* iron monosilicide in Pm-3m, #221, germanium substituting for silicon (Ge<sub>Si</sub>), 1 in 16: r²SCAN DOS within ~0.4 eV of E<sub>F</sub> 0.437 states/eV per atom
* B2 CoFe, bismuth substituting for iron (Bi<sub>Fe</sub>), 1 in 16: r²SCAN a-axis lattice constant 2.871 angstrom, ⟨d⟩ from the doped site to its 8 NNs 2.594 angstrom, lattice volume change on a per-atom basis 3.490 %
* Hf2CoNi3Si4 in P-4m2, neutral Hf vacancy, 40-atom cell: PBEsol DOS within ~0.4 eV of E<sub>F</sub> 0.628 states/eV per atom, total spin moment per cell 0.001 μB, maximum local spin moment 0.000 μB
* AuCu2NiSn2 in C2/m, (100) surface, 19.5 Å film: HSE03 (remark: doubtful: it includes the strain energy of another functional's geometry) γ<sub>surf</sub> 0.9 J m⁻²